Simulation summary

| compound | system | theory | remark | result |
|---|---|---|---|---|
| free-standing (-111) slab of monoclinic (P21/c) ZrO2 with 6 cation layers | p(2×1) cell, clean slab | r2SCAN+rVV10 | not checked against measurements | cation-plane spacing d(1–2), numbered from the outermost plane, mean of top and bottom 3.175 Å; cation-plane spacing d(2–3), numbered from the outermost plane, mean of top and bottom 3.165 Å; cation-plane spacing d(3–4), numbered from the outermost plane, mean of top and bottom 3.166 Å |
| a free-standing (001) film of 6 cation layers cut from tetragonal (P42/nmc) Hf0.5Zr0.5O2 | indexed on a 3.6 × 3.6 × 5.2 Å cell, Hf and Zr in alternate planes, with 1 HCl taken up on each face per 26 Å² cell | r2SCAN+rVV10 | not checked against measurements; the film left that phase as it relaxed, and what it became depends on the search | cation-plane spacing d(1–2), numbered from the outermost plane, mean of top and bottom 2.624 Å; cation-plane spacing d(2–3), numbered from the outermost plane, mean of top and bottom 2.655 Å; cation-plane spacing d(3–4), numbered from the outermost plane, mean of top and bottom 2.640 Å |
| free-standing (-101) slab of monoclinic (P21/c) HfO2 with 8 cation layers | p(1×2) cell, clean slab | r2SCAN+rVV10 | not checked against measurements | cation-plane spacing d(1–2), numbered from the outermost plane, mean of top and bottom 1.782 Å; cation-plane spacing d(2–3), numbered from the outermost plane, mean of top and bottom 1.949 Å; cation-plane spacing d(3–4), numbered from the outermost plane, mean of top and bottom 1.983 Å; cation-plane spacing d(4–5), numbered from the outermost plane, mean of top and bottom 1.941 Å |